Computed values

[DFT (r2SCAN)] InGaZnO4 (amorphous, quench rate = 3 K/ps), O atom (bonded to 1 In, 1 Ga and 1 Zn; 3.48 Å from the defect) at an O vacancy holding one H (charge -1; as H on metal; the missing O was bonded to 2 In and 1 Zn; nearest metals Zn at 1.4 Å, Ga at 1.5 Å, In at 2.4 Å, Zn at 2.9 Å and Zn at 3.5 Å) (remark: not checked against measurements; a learned potential made the glass; metals trap two of the electrons, and in HSE06 such forms are almost never as stable as charge +1; without the cell's charged background, about 0.2 eV higher per unit of positive charge; with the core hole its sign may differ): initial-state contribution to the O 1s binding energy shift from the average over O atoms in the defect-free film = 0.48 eV, defect-induced initial-state shift in the O 1s binding energy of the same atom = 0.18 eV